Simulation summary

| compound | symmetry | system | functional | result |
|---|---|---|---|---|
| Ba3Si4 | Immm | - | r2SCAN+rVV10 | cell volume per atom 28.1 Å³ per atom |
| NaBa3S3Br | R3m | - | vdW-DF-cx | magnetization M 0.00 μB/atom |
| Na2GeTeO6 | R3, rhombohedral | - | a calculation of effective masses (r2SCAN on HSE06's structure, without spin-orbit coupling) | average hole effective mass 17.10 m_0; m*_DOS,e 0.46 m_0; lightest principal electron mass 0.40 m_0; maximum directional electron effective mass 0.66 m_0; splitting between the lowest and next conduction bands at the conduction band minimum 3.32 eV; valence-band DOS effective mass 28.28 m_0 |
| Pd2TeSe | P-6m2, hexagonal | - | DFT (PBEsol) | density 8.94 g cm⁻³; DOS at the Fermi level 0.53 per eV per atom |
| AlOF | Pmn2_1, orthorhombic | - | DFT (r2SCAN) | density 3.67 g cm⁻³; formation energy with respect to competing phases 94 meV per atom; cohesive energy of the solid 5.90 eV per atom |
| GaAuCl4 | I4/mcm, tetragonal | - | rev-vdW-DF2 | theoretical band-gap energy 0.15 eV |
| NaCu2VS4 | P-42m | - | DFT (r2SCAN) | density 3.01 g cm⁻³; cohesive energy of the solid 4.03 eV per atom |
| CaAu2 | I4/mmm | wavelength: 633, thickness: 10 | PBEsol, for the best-conducting or the mean polarisation | lowest plasmon energy ħω_p (highest-conductivity or averaged polarization) 2.78 eV |